According to r²SCAN, orthorhombic InMoO4 in #65 (remark: the magnetic order is undecided) has a net magnetization of 0.17 μB per atom.
According to r²SCAN, tetragonal RhAg8 in #139 has a net magnetization of 0.00 μB per atom.